Simulation summary

formula & symmetry & theory & enthalpy of formation [eV atom⁻¹] \\
\hline
SrPb2O2Te & P21/m & r²SCAN+rVV10 & -1.61 \\
Pd6GaAl5 intermetallic & Immm & r2SCAN meta-GGA & -0.84 \\